Calculated properties

At the rev-vdW-DF2 level, the transition state for diffusion of O into the W(100) surface (1.2 O atoms/nm², between its most stable site on the surface and that up to 2.15 Å deep) shows a h_O above the clean-surface top atomic plane of -2.44 Å, a shortest d(O–W) of 1.97 Å and a partial charge on O from Bader analysis of -1.23 e.

At the RPBE ΔSCF on r2SCAN+rVV10 geometries level, a C atom (bonded to H and C, and to 2 Ru of the surface) of intact adsorbed C2H2 on Ru(0001), with a full layer of H in fcc hollows (coverage 0.99 per nm²) (remark: at best metastable, as a reacted form is lower; a bond of the surface opens) shows an EB(C 1s) (EF = 0, calibrated to one experimental line) of 283.65 eV.

At the RPBE level, an interstitial S atom (S_i) in Ni (Fm-3m) (ferromagnetic state, most favorable site, S–Ni coordination number 6) (remark: rough, from a coarse k-mesh) shows a trace of the relaxation volume tensor of 18.8 Å^3.

According to r2SCAN+rVV10, the band of the umbrella of CH3 bonded to N (mixed with the antisymmetric deformation of CH3 bonded to N; 7 modes per cell) at the reacting site after the step Si-H* + Hf(NMe2)4 → Si-Hf(NMe2)3* + HNMe2 on Si0.5Ge0.5(100)-(2×1) with the single dangling bond of every dimer atom passivated by H (cell area 1.2 nm²) (remark: not checked against measurements; one random arrangement of the alloy; the product may have lower forms) has an IR band intensity per simulation cell (electric field along the surface normal) of 7.2 km/mol.

At the r2SCAN meta-GGA level, an O atom (bonded to 3 Ga; 3.18 Å from the defect) at an O vacancy (charge 0; the missing O was bonded to 3 Ga; nearest metals Ga at 1.5 Å, Ga at 1.6 Å, Ga at 2.1 Å, Ga at 3.2 Å and Ga at 3.4 Å) in amorphous Ga2O3 (remark: such values missed their lab check; a learned potential made the glass) shows an oxygen-17 quadrupolar coupling C_Q of 6.78 MHz and a η (EFG) of 0.02.

At the r2SCAN meta-GGA level, an O atom (bonded to 3 In; 3.00 Å from the defect) at an O vacancy with one H 2.3 Å away (charge -1; as H on metal; the missing O was bonded to 3 In; the metals nearest to the vacant site are In at 1.3 Å, In at 2.0 Å, In at 2.5 Å, In at 3.7 Å and In at 3.8 Å) in a-InGaO (In:Ga = 3:1) (remark: not checked against measurements; a learned potential made the glass; the structure isn't a minimum in HSE06; it may ionize in a larger cell; metals trap two of the electrons, and in HSE06 such forms are almost never as stable as charge +1; without the cell's charged background, about 0.2 eV higher per unit of positive charge; with the core hole its sign may differ) shows an O 1s XPS binding energy shift (initial-state approximation) referenced to the mean of all O sites in the defect-free film of -0.74 eV and an initial-state oxygen 1s core-electron binding energy minus that of the same atom without the defect of -0.20 eV.

According to r2SCAN on HSE06 geometries, the Ti–N complex (Ti_Hf–N_i) in m-HfO2 (charge 0, spin 1/2, about C1 symmetry, nucleus: N with 1 O at 1.32 Å, 1 Ti at 2.04 Å and 2 Hf at 2.24 to 2.45 Å, part of the defect and with the most spin) (remark: this charge is never the stable one) has an e²Qq/h (¹⁴N) of -4.28 MHz and a net spin within the atom's Voronoi cell of 0.542 electrons.

At the DLPNO-CCSD(T)/CBS//B3LYP-D4 plus ωB97M-V/SMD solvation with no outer waters level, the aqueous reaction [Ge(OH)5]⁻ + C4H6O5 → [Ge(C4H4O5)(OH)3]⁻ + 2 H2O (ligand, in any protonation state: L-malate) (remark: not checked against measurements, and ωB97M-V/SMD's mean absolute error on binding constants is 9.3 log units) shows a base-10 logarithm of the equilibrium constant at 25 °C of 12.4.

At the B2GP-PLYP-D3(BJ)//ωB97X-D3(BJ) level, the gas-phase dissociative ionization e⁻ + CoCp(CO)(NMe3) → Co(CO)(NMe3)⁺ + Cp + 2 e⁻ (remark: not checked against measurements; the double hybrid and the other functionals disagree; a ground state's spin is unsure; spin-contaminated) shows an Eth (thermochemical, 0 K) of 7.81 eV.

According to r2SCAN ΔSCF on r2SCAN+rVV10 geometries, a surface Ta atom (bonded to 5 O, and to Cl of the adsorbate; 1.9 Å below the adsorbate-free surface's top heavy atom) beside reacted SiH2Cl2 (split into ClH2Si (on O) and Cl (on Ta)) on amorphous Ta2O5 with a surface OH density of 4.7 nm⁻² (coverage = 0.79/nm2) (remark: its lab check passed, but had no case like this; one small patch, and a learned potential made the glass; the surface is metastable, as it has a lower form; other products may be lower; less sure for a transition metal in a compound) has a Ta 4f7/2 core-level shift with respect to the substrate line of -0.15 eV, a Ta 4f7/2 CLS in the initial-state approximation, relative to the substrate peak of -0.23 eV and a screening component of the substrate-referenced tantalum 4f7/2 binding-energy shift of 0.08 eV.

At the RPBE//rev-vdW-DF2 level, Sc(acac)3 adsorbed on Al/Sc-terminated Al3Sc(111) precovered with 2.5 CH3CH(CH2)CH3 per nm² (2.03 nm² cell, acac: acetylacetonate) (remark: the same calculation in rev-vdW-DF2 missed its lab check on clean surfaces) shows a ΔE_ads (negative for stable adsorption) of 2.77 eV and a ΔE_ads relative to the clean surface (positive = weaker adsorption) of 2.06 eV.

At the HSE06 on r2SCAN geometries level, an In atom (bonded to 5 O and 1 H; to 5 O without the defect; 1.86 Å from the defect) at interstitial H (charge -1; as H on metal; nearest metals In at 1.8 Å, In at 1.9 Å, Ga at 2.6 Å, Ga at 3.0 Å and Ga at 3.1 Å) in a-InGaO (In:Ga = 1:2) (remark: such values missed their lab check, which had only other elements; a learned potential made the glass; usually not the lowest form at this charge; includes a lasting rearrangement of the glass) shows a ¹¹⁵In nuclear quadrupole coupling constant (C_Q) of 234 MHz.